With PBEsol on HSE06 geometries, we obtain for Ba on Hf's site next to W on Hf's site in monoclinic HfO2 (space group P21/c) (charge +1, spin 1/2, about C1 symmetry, nucleus: W with 7 O at 1.79 to 2.25 Å, part of the defect, 4.68 Å from the atom with the most spin) (remark: transition-metal guests' couplings missed their lab check; a lower, rearranged state exists; the isotropic part lacks core polarization) an axial ¹⁸³W hyperfine coupling b (A∥ = a + 2b) of 0.03 MHz. With PBEsol on HSE06 geometries, we obtain for the W-C pair (WHf–CO) in ordered Hf0.5Zr0.5O2 (space group Pc, No. 7) (polar orthorhombic phase, Hf and Zr in alternate (001) planes, charge -1, spin 1/2, on the O site with 1 Hf and 2 Zr at a mean 2.11 Å, about C1 symmetry, nucleus: W with 1 C at 1.79 Å and 5 O at 2.02 to 2.35 Å, part of the defect and with the most spin) (remark: transition-metal guests' couplings missed their lab check; the orbital term is left out, and may be large; the isotropic part lacks core polarization) an axial ¹⁸³W hyperfine coupling b (A∥ = a + 2b) of -27.2 MHz. With r2SCAN on HSE06 geometries, we obtain for W on Ga's site in InGaZnO4 (space group P2/m) (Ga and Zn ordered in rows, charge +2, spin 1/2, about Cs symmetry, nucleus: W with 5 O at 1.84 to 2.11 Å, part of the defect and with the most spin) (remark: transition-metal guests' couplings missed their lab check; sensitive to the k-mesh; the orbital term is left out, and may be large; the isotropic part lacks core polarization; in a test radical the isotropic part was over 25% off the all-electron value) an axial ¹⁸³W hyperfine coupling b (A∥ = a + 2b) of -27.8 MHz. With PBEsol on HSE06 geometries, we obtain for W on Zr's site in monoclinic ZrO2 (space group P21/c) (charge +1, spin 1/2, about C1 symmetry, nucleus: W with 7 O at 1.91 to 2.24 Å, part of the defect and with the most spin) (remark: transition-metal guests' couplings missed their lab check; the orbital term is left out, and may be large; the isotropic part lacks core polarization) an axial ¹⁸³W hyperfine coupling b (A∥ = a + 2b) of 33.4 MHz.